Crystal, System, Method, Remark, Isotropic part of the nitrogen-14 hyperfine tensor [MHz], ¹⁴N dipolar HFCC A_dip (A∥ = A_iso + 2A_dip) [MHz]
w-AlN, "O–S defect pair (ON–SN), charge +1, spin 1/2, about C1 symmetry, nucleus: N with 4 Al at 1.86 to 1.89 Å, 3.29 Å from the atom with the most spin", r2SCAN on HSE06 geometries, this charge is never the stable one; in a test radical the isotropic part was over 25% off the all-electron value, 31.7, 2.79